Simulation summary

compound & case & theory & remark & length of the new B-O bond in the product [Å] \\
\hline
a-HfO2 with an OH site density of 6.7 sites/nm² & reaction O-H* + B2H6 → O-B2H5* + H2, surface cell area 1.19 nm² & r2SCAN+rVV10 & one patch of a glass that a learned potential made; other bonds change too & 1.38 \\